According to r2SCAN+rVV10, CaN$_{3}$H$_{13}$B$_{2}$ (space group P2$_{1}$/c) has a bulk interlayer spacing of 8.96 Å and a shortest distance between atoms in adjacent layers of 2.01 Å. According to r2SCAN+rVV10, AgCuBa$_{3}$ (space group C2/m) has a bulk interlayer spacing of 7.53 Å and a shortest distance between atoms in adjacent layers of 4.17 Å. At the r2SCAN+rVV10 level, Sr2FeIr (space group R3m) shows a bulk interlayer spacing of 8.20 Å and a shortest distance between atoms in adjacent layers of 4.59 Å. According to r2SCAN+rVV10, PtBa$_{2}$Si (space group R3m) has a bulk interlayer spacing of 8.92 Å and a shortest distance between atoms in adjacent layers of 5.21 Å. According to r2SCAN+rVV10, Ba4PtCu (space group P2/m) has a bulk interlayer spacing of 7.29 Å and a shortest distance between atoms in adjacent layers of 4.60 Å. At the r2SCAN+rVV10 level, Nb$_{3}$SBr$_{4}$Cl$_{3}$ (space group P3m1) shows a bulk interlayer spacing of 6.18 Å and a shortest distance between atoms in adjacent layers of 3.52 Å. At the r2SCAN+rVV10 level, YPSe2S2 (space group P-1) shows a bulk interlayer spacing of 6.83 Å and a shortest distance between atoms in adjacent layers of 3.62 Å. According to r2SCAN+rVV10, Al(OH)$_{3}$ (ATH) (space group P2$_{1}$/c) has a bulk interlayer spacing of 4.60 Å and a shortest distance between atoms in adjacent layers of 2.00 Å. At the r2SCAN+rVV10 level, HoO$_{2}$H$_{2}$Cl (space group P2$_{1}$/m) shows a bulk interlayer spacing of 6.28 Å and a shortest distance between atoms in adjacent layers of 2.45 Å. According to r2SCAN+rVV10, CuCa$_{2}$ (space group Pnma) has a bulk interlayer spacing of 7.23 Å and a shortest distance between atoms in adjacent layers of 3.91 Å. According to r2SCAN+rVV10, Ba8Rh2Pt (space group C2/m) has a bulk interlayer spacing of 7.65 Å and a shortest distance between atoms in adjacent layers of 4.59 Å. At the r2SCAN+rVV10 level, YCl$_{3}$ (yttrium trichloride) (space group C2/m) shows a bulk interlayer spacing of 5.91 Å and a shortest distance between atoms in adjacent layers of 3.69 Å. According to r2SCAN+rVV10, Ni$_{2}$BiTe$_{3}$ (space group C2/m) has a bulk interlayer spacing of 5.46 Å and a shortest distance between atoms in adjacent layers of 3.49 Å.